DFT results

Hf₃ZrO₈ [C2/c] / DFT (PBEsol) / ΔHf -3.62 eV/atom
Cs₂Mn₂ZnO₄ [C2/c] / PBE+U / ΔHf -1.73 eV/atom
MnFe₂Nb₂O₈ [C2/c] / PBE+U / ΔHf -2.45 eV/atom
Pb₂ZrHfO₆ [P4/mmm] / DFT (PBEsol) / ΔHf -2.59 eV/atom
PdTe₂ [P6₃/mmc] / rev-vdW-DF2 / ΔHf -0.16 eV/atom [measured: PdTe2 (P-3m1): formation enthalpy -75.75 kJ/mol (298.15 K, solution calorimetry)]
K₃TaV₂O₉ [P4/mmm] / DFT (PBE) (remark: doubtful: it includes the strain energy of another functional's geometry) / ΔHf -2.34 eV/atom
GaAl₂P₃ [Imm2] / SevenNet-l3i5+D3(BJ) (machine-learned potential) / ΔHf -0.53 eV/atom
CoAl₂ [P3̄m1] / r2SCAN meta-GGA (remark: doubtful: it includes the strain energy of another functional's geometry) / ΔHf -0.18 eV/atom